- boron-doped wurtzite Al$_{0.67}$Sc$_{0.33}$N (16.7% of cation sites), (0001) film, +1% epitaxial strain, one Al$_{24}$Sc$_{16}$B$_{8}$N$_{48}$ SQS supercell, single-domain state: LDA (remark: not checked against measurements) elastic constant C11 258 GPa, elastic constant C12 140 GPa, elastic constant C13 123 GPa, elastic constant C33 167 GPa, elastic constant C44 99 GPa
- lutetium-doped wurtzite GaN (16.7% of cation sites), (0001) film, -2% epitaxial strain, one Ga$_{40}$Lu$_{8}$N$_{48}$ SQS supercell, single-domain state: LDA (remark: not checked against measurements) elastic constant C11 327 GPa, elastic constant C12 160 GPa, elastic constant C13 128 GPa, elastic constant C33 341 GPa, elastic constant C44 71 GPa
- polar orthorhombic (space group No. 29) Hf$_{0.5}$Zr$_{0.5}$O$_{2}$ co-substituted with La (3.12% of cation sites) and Y (3.12% of cation sites) plus compensating O-site vacancies (1.56% of O sites), zero external stress, one Hf$_{15}$Zr$_{15}$LaYO$_{63}$ SQS supercell, one domain, index 1 for the long axis and 3 for the polar axis, pointing along P relative to fluorite: r2SCAN+rVV10 (remark: not checked against measurements) elastic constant C11 373 GPa, elastic constant C22 370 GPa, elastic constant C33 369 GPa, elastic constant C23 120 GPa, elastic constant C13 113 GPa, elastic constant C12 144 GPa
- wurtzite Al0.75Sc0.25N with O on 6.25% of the anion sites and compensating vacancies on 2.08% of the cation sites, (0001) film at -3% biaxial strain, one quasi-random Al35Sc12N45O3 cell, single domain: r2SCAN+rVV10 (remark: not checked against measurements) elastic constant C11 348 GPa, elastic constant C12 174 GPa, elastic constant C13 128 GPa, elastic constant C33 326 GPa, elastic constant C44 80 GPa
- hexagonal wurtzite AlN containing boron on 16.7% of cation sites, arranged as whole columns along [0001], no external stress, supercell composition Al$_{40}$B$_{8}$N$_{48}$, one polar domain: HSE (remark: not checked against measurements) elastic constant C11 444 GPa, elastic constant C12 153 GPa, elastic constant C13 125 GPa, elastic constant C33 389 GPa, elastic constant C44 141 GPa
- wurtzite AlN with Ca on 8.33% of the cation sites and Si on 8.33% of the cation sites, (0001) film at -3% biaxial strain, one quasi-random Al40Ca4Si4N48 cell, single domain: r²SCAN (remark: not checked against measurements) elastic constant C11 403 GPa, elastic constant C12 168 GPa, elastic constant C13 114 GPa, elastic constant C33 405 GPa, elastic constant C44 90 GPa
- polar Pca2₁ HfO$_{2}$ containing Sr on 3.12% of cation sites together with compensating O-site vacancies on 1.56% of O sites, (001)-oriented film, ε = -3% (biaxial), one Hf$_{31}$SrO$_{63}$ special quasirandom structure, monodomain, x1 along the long cell axis, x3 along P referenced to fluorite: r2SCAN+rVV10 (remark: not checked against measurements) elastic constant C11 478 GPa, elastic constant C22 388 GPa, elastic constant C33 428 GPa, elastic constant C23 155 GPa, elastic constant C13 152 GPa, elastic constant C12 215 GPa
- lutetium-doped wurtzite AlN (41.7% of cation sites), single-domain, fully relaxed Al$_{28}$Lu$_{20}$N$_{48}$ supercell, one special quasi-random structure: r2SCAN+rVV10 (remark: not checked against measurements) elastic constant C11 263 GPa, elastic constant C12 135 GPa, elastic constant C13 130 GPa, elastic constant C33 198 GPa, elastic constant C44 84 GPa
- O-doped wurtzite Al$_{0.83}$Sc$_{0.17}$N with O on 12.5% of anion sites and charge-compensating vacancies on 4.17% of cation sites, single-domain, fully relaxed Al$_{38}$Sc$_{8}$N$_{42}$O$_{6}$ supercell, one special quasi-random structure: r²SCAN (remark: not checked against measurements) elastic constant C11 320 GPa, elastic constant C12 132 GPa, elastic constant C13 119 GPa, elastic constant C33 251 GPa, elastic constant C44 102 GPa
- polar Pca2₁ Hf$_{0.5}$Zr$_{0.5}$O$_{2}$ containing Ga on 6.25% of cation sites together with compensating O-site vacancies on 1.56% of O sites, (001)-oriented film, ε = +2% (biaxial), one Hf$_{15}$Zr$_{15}$Ga$_{2}$O$_{63}$ special quasirandom structure, monodomain, x1 along the long cell axis, x3 along P referenced to fluorite: LDA (remark: not checked against measurements) elastic constant C11 280 GPa, elastic constant C22 364 GPa, elastic constant C33 361 GPa, elastic constant C23 122 GPa, elastic constant C13 97 GPa, elastic constant C12 92 GPa
- polar orthorhombic (Pca21) HfO2 with Gd on 6.25% of the cation sites and compensating vacancies on 1.56% of the O sites, (111) film at 0% biaxial strain, one quasi-random Hf30Gd2O63 cell, single domain, axis 1 the long one and 3 along the polarization as counted from fluorite: r2SCAN+rVV10 (remark: not checked against measurements) elastic constant C11 384 GPa, elastic constant C22 393 GPa, elastic constant C33 388 GPa, elastic constant C23 129 GPa, elastic constant C13 117 GPa, elastic constant C12 151 GPa
- scandium-doped wurtzite GaN (20.8% of cation sites), single-domain, fully relaxed Ga$_{38}$Sc$_{10}$N$_{48}$ supercell, one special quasi-random structure: LDA (remark: not checked against measurements) elastic constant C11 311 GPa, elastic constant C12 144 GPa, elastic constant C13 122 GPa, elastic constant C33 294 GPa, elastic constant C44 80 GPa